lithium zinc germanate in Pc, (010) face | r²SCAN (remark: on (010), next to O and Zn) | r2SCAN E_act for H2_ads dissociation: 0.32 eV | DFT-r2SCAN reaction barrier for H2 dissociation starting from the free molecule and clean surface: 0.17 eV | E_ads(dissociated H2, adjacent fragments, r2SCAN): -0.33 eV | ETS for H2 dissociation in r2SCAN: 0.17 eV
Sr2Co4GaSi3 in P4mm, (001) face | r²SCAN (remark: on the Sr side of (001), next to Sr) | r2SCAN E_act for H2_ads dissociation: 0.31 eV | DFT-r2SCAN reaction barrier for H2 dissociation starting from the free molecule and clean surface: 0.2 eV | ETS for H2 dissociation in r2SCAN: 0.20 eV
hexagonal gadolinium indate, (11-20) face | r²SCAN (remark: on (11−20), nearest to In and O) | r2SCAN E_act for H2_ads dissociation: 0.65 eV | DFT-r2SCAN reaction barrier for H2 dissociation starting from the free molecule and clean surface: 0.514 eV | ETS for H2 dissociation in r2SCAN: 0.51 eV
Zr4CuAl in I422, (211) face | r²SCAN (remark: on the ZrCu side of (211), next to Zr) | r2SCAN E_act for H2_ads dissociation: 0.07 eV | ETS for H2 dissociation in r2SCAN: -0.32 eV
Mg2CdTe3 in Cc, (010) face | r²SCAN (remark: on (010), next to Cd and Te) | r2SCAN E_act for H2_ads dissociation: 1.49 eV | DFT-r2SCAN reaction barrier for H2 dissociation starting from the free molecule and clean surface: 1.4 eV | E_ads(dissociated H2, adjacent fragments, r2SCAN): 1.29 eV | ETS for H2 dissociation in r2SCAN: 1.40 eV
Mg2TeSe in R3m, (11-20) face | r²SCAN (remark: on (11−20), next to Mg and Te) | r2SCAN E_act for H2_ads dissociation: 1.61 eV | DFT-r2SCAN reaction barrier for H2 dissociation starting from the free molecule and clean surface: 1.496 eV | E_ads(dissociated H2, adjacent fragments, r2SCAN): 1.47 eV | ETS for H2 dissociation in r2SCAN: 1.50 eV
Bi2MgO5 in Pbca, (010) face | r²SCAN (remark: on (010), nearest to O) | r2SCAN E_act for H2_ads dissociation: 0.92 eV | DFT-r2SCAN reaction barrier for H2 dissociation starting from the free molecule and clean surface: 0.852 eV | ETS for H2 dissociation in r2SCAN: 0.85 eV
LiSc2O3 in C2/m, (131) surface | r²SCAN (remark: on (131), next to Sc) | r2SCAN E_act for H2_ads dissociation: 0.05 eV | ETS for H2 dissociation in r2SCAN: -0.05 eV | E_ads(dissociated H2, adjacent fragments, r2SCAN): -1.32 eV